With transition-state theory on rev-vdW-DF2//r²SCAN+rVV10, we obtain for the reaction MoCl5 → MoCl4* + Cl* at a full inhibitor layer of octylphosphonic acid (bound by OctPO3H2 → PC8H18O3* + ½ H2; 5.0 per nm²) on clean TiN(100) (1.78 nm² supercell, gas pressure 10 Pa) (remark: not checked against measurements; an unconfirmed saddle; the adsorbed precursor is ionized, so this holds only at about one per cell; with estimated vibrations) an Arrhenius activation energy of the reaction from the adsorbed state at 400 °C of 1.31 eV, a log10(k/s⁻¹) from the adsorbed state at 400 °C of 1.0 and a log10 of forward reaction events per site per second at 400 °C, disregarding the reverse reaction of -6.3. With transition-state theory on HSE06-D3(BJ)//r²SCAN+rVV10, we obtain for the reaction Ru(tmm)(CO)3 → Ru(tmm)(CO)2* + CO (Ru(tmm)(CO)3 = tricarbonyl(trimethylenemethane)ruthenium) at a full inhibitor layer of butanethiol (bound by BuSH + F* → C4H9S* + HF; 4.2 per nm²) on amorphous HfO2 with 6.7 F per nm² (1.19 nm² cell, gas at 10 Pa) (remark: not checked against measurements; a higher saddle may lie on the way; a surface atom is drawn up, over an unknown barrier; an unconfirmed saddle; one patch of a glass that a learned potential made; the slab has a lower form; with estimated vibrations) a log10(k/s⁻¹) from the adsorbed state at 250 °C of -17.4. With r²SCAN+rVV10, we obtain for the reaction C2H5S* → C2H4 + SH* at a full inhibitor layer of diethyl disulfide (bound by Et2S2 → 2 C2H5S*; 2.5 per nm²) on bare Ru(0001) (1.57 nm² cell) (remark: the saddle may be that of another motion) a net Bader charge of the reacting S atom at the TS of -0.58 e and a net Bader charge of the reacting H atom at the TS of 0.16 e. With HSE06-D3(BJ)//r²SCAN+rVV10, we obtain for the reaction [C6H6O3P]* + Ru(tmm)(CO)3 → [C6H6O3P]Ru(tmm)(CO)2* + CO (Ru(tmm)(CO)3 = tricarbonyl(trimethylenemethane)ruthenium) at a full inhibitor layer of phenylphosphonic acid (bound by PhPO3H2 + OH* → PC6H6O3* + H2O; 3.4 per nm²) on amorphous SiO₂ with 4.1 OH/nm² (surface cell area 1.45 nm²) (remark: not checked against measurements; one patch of a glass that a learned potential made; the slab has a lower form) a reaction energy from the separated reactants to the adsorbed products of 0.89 eV and an overall energy change of reaction from isolated reactants to isolated products of 1.05 eV.